Simulation summary

According to DFT (PBEsol), Y2ZrIn2 (No. 71) has a density of states within about 0.2 eV of the Fermi energy of 1.091 states/eV per atom, a polycrystalline shear modulus in the Voigt-Reuss-Hill approximation of 34.27 GPa, an aggregate Young's modulus Y (VRH) of 88.28 GPa, a direction-averaged ωp of 2.944 eV, a ρ0λ averaged over transport directions of 17.23 10⁻¹⁶ Ω m² and a Poisson's ratio (Voigt–Reuss–Hill average) of 0.288.
At the HSEsol level, YScGa (P4/nmm) (on the lattice of YScSn) shows a density of states within about 0.2 eV of the Fermi energy of 0.783 states/eV per atom.
According to HSE06+D3(BJ), Zr3SeTe5 (No. 156) (-0.8% (0001) biaxial strain) has a density of states within about 0.2 eV of the Fermi energy of 0.204 states/eV per atom, a strain energy of 1.327 meV atom⁻¹ and an average in-plane normal stress (+ tensile, − compressive) of -0.813 GPa.
At the r2SCAN meta-GGA level, Ca2PtAu (No. 38) shows a density of states within about 0.2 eV of the Fermi energy of 0.339 states/eV per atom and an average electron speed at the Fermi level of 6.621 10⁵ m/s.
At the rSCAN level, Mo2InSn3 (Fmm2) shows a density of states within about 0.2 eV of the Fermi energy of 0.585 states/eV per atom.
At the WC level, V3Al (P4/mmm) (-2.4% biaxial strain in the (100) plane) shows a density of states within about 0.2 eV of the Fermi energy of 0.794 states/eV per atom, an average electron speed at the Fermi level of 2.602 10⁵ m/s, a strain energy of 13.54 meV atom⁻¹ and an average in-plane normal stress (+ tensile, − compressive) of -6.222 GPa.
At the r2SCAN meta-GGA level, orthorhombic copper germanium selenide shows a density of states within about 0.2 eV of the Fermi energy of 0.127 states/eV per atom.
According to optB88-vdW, ZrVW2 (No. 123) has a density of states within about 0.2 eV of the Fermi energy of 1.192 states/eV per atom and an average electron speed at the Fermi level of 4.119 10⁵ m/s.
At the r2SCAN meta-GGA level, AgCu2SbTe4 (No. 121) (at 2 GPa) shows a density of states within about 0.2 eV of the Fermi energy of 0.143 states/eV per atom.
According to DFT (PBEsol), TiNbAl (No. 194) (under +1.2% shear between [11-20] and [1-100]) has a density of states within about 0.2 eV of the Fermi energy of 0.464 states/eV per atom, a strain energy of 0.574 meV atom⁻¹ and a shearing stress of 0.943 GPa.
According to DFT (PBEsol), ZrAuZn2 (No. 225) has a density of states within about 0.2 eV of the Fermi energy of 0.503 states/eV per atom, an average electron speed at the Fermi level of 4.428 10⁵ m/s, a polycrystalline shear modulus in the Voigt-Reuss-Hill approximation of 41.94 GPa, an aggregate Young's modulus Y (VRH) of 114.1 GPa, an elastic stiffness c11 of 173.8 GPa and an elastic stiffness c12 of 116.8 GPa.
At the r2SCAN+SOC level, MoIrSi (No. 74) shows a density of states within about 0.2 eV of the Fermi energy of 0.522 states/eV per atom.
At the BEEF-vdW level, molybdenum (No. 223) shows a density of states within about 0.2 eV of the Fermi energy of 0.593 states/eV per atom.
At the DFT (PBEsol) level, SnSi2 (No. 44) (lattice parameters set to GeSi2 values) shows a density of states within about 0.2 eV of the Fermi energy of 0.036 states/eV per atom.
At the HSE06 hybrid DFT level, fcc metallic lead shows a density of states within about 0.2 eV of the Fermi energy of 0.415 states/eV per atom and an average electron speed at the Fermi level of 17.09 10⁵ m/s.
According to HSE06 hybrid DFT, HfZrAu2 (P4mm) has a density of states within about 0.2 eV of the Fermi energy of 0.416 states/eV per atom, an average electron speed at the Fermi level of 5.357 10⁵ m/s, a polycrystalline shear modulus in the Voigt-Reuss-Hill approximation of 68.36 GPa, an aggregate Young's modulus Y (VRH) of 177.1 GPa, an elastic stiffness c11 of 199.3 GPa and an elastic stiffness c12 of 118.6 GPa.
When unstrained MnAl (τ, P4/mmm) is measured, the ordered moment is 1.94 μB (for Mn). At the HSE06 hybrid DFT level, tau-MnAl (P4/mmm) (+0.5% uniaxial strain along [100]) shows a density of states within about 0.2 eV of the Fermi energy of 0.339 states/eV per atom, a spin polarization ratio near the Fermi energy of -43.30 % and a maximum site-projected spin moment of 3.932 μB.
According to r2SCAN+rVV10, α-TiPd (-1.2% (100) biaxial strain) has a density of states within about 0.2 eV of the Fermi energy of 1.039 states/eV per atom and an average electron speed at the Fermi level of 3.388 10⁵ m/s.
According to DFT-LDA, Nb2AuB2 (Cmmm) has a density of states within about 0.2 eV of the Fermi energy of 0.374 states/eV per atom.
At the DFT (PBEsol) level, Hf2Au3Li (P4mm) shows a density of states within about 0.2 eV of the Fermi energy of 0.536 states/eV per atom, a polycrystalline shear modulus in the Voigt-Reuss-Hill approximation of 33.17 GPa, an aggregate Young's modulus Y (VRH) of 91.98 GPa, an elastic stiffness c11 of 147.6 GPa, an elastic stiffness c12 of 137.9 GPa and an elastic stiffness c13 of 103.4 GPa.
According to N12, Sc3Se2O2 (No. 12) has a density of states within about 0.2 eV of the Fermi energy of 0.299 states/eV per atom.
According to optB86b-vdW, rocksalt scandium monosulphide (No. 225) (-2.25% [001] uniaxial strain, lateral dimensions fixed) has a density of states within about 0.2 eV of the Fermi energy of 0.512 states/eV per atom, an average electron speed at the Fermi level of 7.383 10⁵ m/s, a strain energy of 8.479 meV atom⁻¹ and a σ (uniaxial, tension positive) of -6.946 GPa.
According to r2SCAN meta-GGA, WTiSiGe3 (Cm) has a density of states within about 0.2 eV of the Fermi energy of 0.310 states/eV per atom, a direction-averaged ωp of 4.868 eV and a ρ0λ averaged over transport directions of 14.99 10⁻¹⁶ Ω m².
According to HSE06 hybrid DFT, BaSrCd2Zn2 (No. 164) (lattice parameters set to BaSrAg2Zn2 values) (remark: doubtful) has a density of states within about 0.2 eV of the Fermi energy of 0.736 states/eV per atom.
At the HSEsol level, ZrMoZn4 (No. 216) (+1% (111) biaxial strain) shows a density of states within about 0.2 eV of the Fermi energy of 0.319 states/eV per atom, a strain energy of 2.750 meV atom⁻¹ and an average in-plane normal stress (+ tensile, − compressive) of 2.910 GPa.
At the r2SCAN meta-GGA level, Sc2TiS4 (No. 65) (lattice parameters set to Sc2HfS4 values) shows a density of states within about 0.2 eV of the Fermi energy of 0.414 states/eV per atom, a spin polarization ratio near the Fermi energy of 47.00 % and a maximum site-projected spin moment of 0.900 μB.
At the r2SCAN meta-GGA level, D022 vanadium trialuminide (under +4.5% shear between [100] and [001]) shows a density of states within about 0.2 eV of the Fermi energy of 0.216 states/eV per atom, an average electron speed at the Fermi level of 2.029 10⁵ m/s, a strain energy of 10.58 meV atom⁻¹ and a shearing stress of 5.223 GPa.
According to HSE06 hybrid DFT, Ti2CuB2 (Cmmm) has a density of states within about 0.2 eV of the Fermi energy of 0.276 states/eV per atom.
At the OFR2 level, V2Pt3Ir3 (No. 187) shows a density of states within about 0.2 eV of the Fermi energy of 0.818 states/eV per atom.
At the HSEsol+SOC level, Hf2TaSe4Te2 (No. 156) (+1% [1-100] uniaxial strain) shows a density of states within about 0.2 eV of the Fermi energy of 0.307 states/eV per atom.
At the PBEsol+SOC level, IrAg2Co3 (No. 10) shows a density of states within about 0.2 eV of the Fermi energy of 1.337 states/eV per atom, a maximum site-projected spin moment of 1.808 μB and a maximum absolute m_orb over all atomic sites of 0.132 μB.
At the DFT (PBEsol) level, Lu2ZrN3 (No. 164) (lattice parameters set to Y2ZrN3 values) shows a density of states within about 0.2 eV of the Fermi energy of 0.182 states/eV per atom, a direction-averaged ωp of 4.613 eV, a basal-plane Drude plasma energy ħω_p of 5.138 eV, an ωp ∥ c of 3.324 eV, a ρ0λ averaged over transport directions of 18.52 10⁻¹⁶ Ω m² and an ab-plane ρ × λ of 15.09 10⁻¹⁶ Ω m².